Computed values

Formula & Functional & Remark & Energy of the defect at the boundary minus that of the same defect in bulk NiAl [eV] \\
\hline
diffusion of the interstitial O along the Σ3 (112)[1-10] symmetric tilt grain boundary in CsCl-type NiAl & DFT-r2SCAN & not checked against measurements & -1.06 \\